DFT results

[r²SCAN+rVV10] methylated amorphous SiO2 (a model of SiOCH), with 2.8 Si-CH3 and 1.4 OH per nm², reaction O-H* + Hf(MeCp)2Me2 → O-Hf(MeCp)2Me* + CH4 (Hf(MeCp)2Me2 = dimethylbis(methylcyclopentadienyl)hafnium), 1.45 nm² cell (remark: one patch of a glass that a learned potential made; the slab may have a lower form): QTAIM charge of the reacting O atom at the transition state = -1.52 e, QTAIM charge of the reacting H atom at the transition state = 0.54 e, QTAIM charge of the reacting Hf atom at the transition state = 2.21 e, QTAIM charge of the reacting C atom at the transition state = -0.51 e
[r²SCAN+rVV10] hydroxylated monoclinic ZrO2(-111) with 4.5 bridging OH nm⁻², reaction O-H* + Zr(NMe2)4 → O-Zr(NMe2)3* + HNMe2 (Zr(NMe2)4 = tetrakis(dimethylamido)zirconium) at a full inhibitor layer of acetic acid (bound by AcOH + OH* → C2H3O2* + H2O; 4.5 per nm²), less one molecule per cell,, 1.33 nm² of surface per supercell (remark: an unconfirmed saddle): QTAIM charge of the reacting O atom at the transition state = -1.30 e, QTAIM charge of the reacting H atom at the transition state = 0.59 e, QTAIM charge of the reacting Zr atom at the transition state = 2.40 e, QTAIM charge of the reacting N atom at the transition state = -1.25 e
[r²SCAN+rVV10] hydroxylated monoclinic HfO2(-111) with 2.3 terminal and 2.3 bridging OH/nm², reaction O-H* + Ru(EtCp)2 → O-Ru(EtCp)* + EtCpH (first ligand exchange), slab model with a 1.31 nm² lateral cell (remark: the reference surface relaxed to a lower form): qB(reacting O, TS) = -1.29 e, qB(reacting H, TS) = 0.15 e, qB(reacting Ru, TS) = 0.77 e
[r²SCAN+rVV10] Cu2O(100) with 5.6 bridging OH per nm² (a model of copper's native oxide), reaction O-H* + Ru(tmm)(CO)3 → O-Ru(CO)3(tmm·H)* (Ru(tmm)(CO)3 = tricarbonyl(trimethylenemethane)ruthenium) at a full inhibitor layer of 3-hexyne (bound by hexyne + H* → C6H11*; 2.8 per nm²), 1.43 nm² cell: QTAIM charge of the reacting O atom at the transition state = -1.14 e, QTAIM charge of the reacting H atom at the transition state = 0.43 e, QTAIM charge of the reacting Ru atom at the transition state = 1.04 e, QTAIM charge of the reacting C atom at the transition state = -0.20 e
[r²SCAN+rVV10] amorphous Al2O3 with 7.2 OH per nm², reaction O-H* + MoCl5 → O-MoCl4* + HCl at a full inhibitor layer of methanesulfonic acid (bound by MeSO3H + OH* → CH3SO3* + H2O; 3.6 per nm²), 1.11 nm² cell (remark: a surface atom is drawn up, over an unknown barrier; an unconfirmed saddle; one patch of a glass that a learned potential made; other bonds change too; the slab has a lower form): QTAIM charge of the reacting O atom at the transition state = -1.15 e, QTAIM charge of the reacting H atom at the transition state = 0.51 e, QTAIM charge of the reacting Mo atom at the transition state = 2.21 e, QTAIM charge of the reacting Cl atom at the transition state = -0.55 e
[r²SCAN+rVV10] amorphous TiO2 with 4.1 OH per nm², reaction O-H* + MoO2Cl2 → O-MoO2Cl* + HCl at a full inhibitor layer of bis(dimethylamino)dimethylsilane (bound by SiMe2(NMe2)2 + H* → SiC4H12N* + C2H7N; 2.0 per nm²), 1.46 nm² cell (remark: one patch of a glass that a learned potential made): QTAIM charge of the reacting O atom at the transition state = -1.13 e, QTAIM charge of the reacting H atom at the transition state = 0.49 e, QTAIM charge of the reacting Mo atom at the transition state = 2.59 e, QTAIM charge of the reacting Cl atom at the transition state = -0.52 e
[r²SCAN+rVV10] bare Cu(111), reaction [C4H9O3P]H* + Hf(NEtMe)4 → [C4H9O3P]Hf(NEtMe)3* + HNEtMe (Hf(NEtMe)4 = tetrakis(ethylmethylamido)hafnium) at a full inhibitor layer of butylphosphonic acid (bound by BuPO3H2 → PC4H10O3* + ½ H2; 5.4 per nm²), less one molecule per cell,, 1.48 nm² cell (remark: an unconfirmed saddle; the reference layer relaxed to a lower form): QTAIM charge of the reacting O atom at the transition state = -1.56 e, QTAIM charge of the reacting H atom at the transition state = 0.45 e, QTAIM charge of the reacting Hf atom at the transition state = 2.41 e, QTAIM charge of the reacting N atom at the transition state = -1.19 e
[r²SCAN+rVV10] a-Ta2O5 with an OH site density of 4.7 sites/nm², reaction [C4H9O3P]H* + MoCl5 → [C4H9O3P]MoCl4* + HCl at a full inhibitor layer of butylphosphonic acid (bound by BuPO3H2 + OH* → PC4H10O3* + H2O; 4.7 per nm²), 1.27 nm² of surface per supercell (remark: an unconfirmed saddle; one patch of a glass that a learned potential made; the slab has a lower form): QTAIM charge of the reacting O atom at the transition state = -1.34 e, QTAIM charge of the reacting H atom at the transition state = 0.53 e, QTAIM charge of the reacting Mo atom at the transition state = 2.17 e, QTAIM charge of the reacting Cl atom at the transition state = -0.47 e